Computed values

compound  symmetry  system  method  remark  ΔEf [eV]
Ga3B5N4As4  No. 8  neutral As-on-Ga antisite (As_Ga) (next to 1 N), 32-atom supercell, elemental reference states  HSE06  doubtful: it includes the strain energy of another functional's geometry  0.75
Pd3Se8  No. 148  neutral H in an interstitial position (H_i), 44-atom supercell, elemental reference states  r2SCAN  -  0.80
Co2NiCuAl4  No. 38  neutral Al vacancy (V_Al) (site 2 of 2), 32-atom supercell, elemental reference states  HSE06  doubtful: it includes the strain energy of another functional's geometry  2.86
AgAlGeS4  No. 82  neutral Al vacancy (V_Al), 35-atom supercell, elemental reference states  LDA  -  5.74
Ca4RhPd3  P4/mmm  neutral Pd vacancy (site 2 of 3), 32-atom cell, from the pure elements  r2SCAN  -  1.05
ordered Mg0.5Cd0.5In2O4  No. 12  neutral In vacancy (V_In) (4-fold site), 28-atom supercell, elemental reference states  r2SCAN  -  8.45
Ta2NbRu  No. 225  neutral Ru vacancy (V_Ru), 32-atom supercell, elemental reference states  PBEsol  -  4.80
HfSnO4  No. 119  neutral Sn vacancy (V_Sn), 30-atom supercell, elemental reference states  r2SCAN  -  12.24
CrPO5  No. 9  neutral P vacancy (V_P), 28-atom supercell, elemental reference states  PBEsol  -  9.06
MgPt12Ga3  No. 123  neutral Pt-on-Ga antisite (Pt_Ga) (site 2 of 2), 32-atom supercell, elemental reference states  r2SCAN  -  2.13
Ga5AlP2As4  No. 25  neutral P vacancy (V_P) (site 1 of 2), 24-atom supercell, elemental reference states  HSE06  doubtful: it includes the strain energy of another functional's geometry  3.33
ZnTiN2  I-42d  neutral Zn-on-N antisite, 40-atom cell, from the pure elements  PBEsol  -  5.47
Mg14YMn  No. 187  neutral Mn-on-Mg antisite (Mn_Mg) (next to 12 Mg), 32-atom supercell, elemental reference states  HSE06  doubtful: it includes the strain energy of another functional's geometry  0.32
ordered RbSr0.5Ca0.5As  No. 115  neutral Rb-on-Sr antisite (Rb_Sr), 24-atom supercell, elemental reference states  r²SCAN+rVV10  -  2.86
VP2O7  No. 1  neutral O vacancy (Vac_O) (site 2 of 4), 40-atom supercell, elemental reference states  HSE06  -  4.15
RhCoZnGa  No. 216  neutral Ga-on-Rh antisite (Ga_Rh), 32-atom supercell, elemental reference states  r²SCAN+rVV10  doubtful  1.61
MgVGe  No. 129  neutral vanadium vacancy (Vac_V), 24-atom supercell, elemental reference states  PET-OMAD-S (machine-learned potential)  -  1.89
Hf3ZrSe3Te5  P3m1  neutral Hf interstitial, 48-atom cell, from the pure elements  r2SCAN  doubtful: it includes the strain energy of another functional's geometry  -0.09
CrAu12In3  No. 123  neutral Au vacancy (V_Au) (site 4 of 5), 32-atom supercell, elemental reference states  r2SCAN  -  0.47
HfPtPd2  No. 63  neutral Pt-on-Hf antisite (Pt_Hf), 32-atom supercell, elemental reference states  PET-OMAD-S (machine-learned potential)  -  3.71
SrAlNbO5  No. 15  neutral Al vacancy (V_Al), 32-atom supercell, elemental reference states  r2SCAN  -  12.59
Rb3OI  P63/mmc  neutral Rb vacancy, 30-atom cell, from the pure elements  HSE06  doubtful: it includes the strain energy of another functional's geometry  2.10
ordered Hf0.6Zr0.4S1.6Te0.4  No. 164  neutral S-on-Te antisite (S_Te), 45-atom supercell, elemental reference states  PET-OMat-S (machine-learned potential)  doubtful: it includes the strain energy of another functional's geometry  -1.13
ordered In0.25Al0.75P0.625As0.375  No. 156  neutral In vacancy (V_In) (next to 4 P), 64-atom supercell, elemental reference states  LDA  doubtful: it includes the strain energy of another functional's geometry  3.90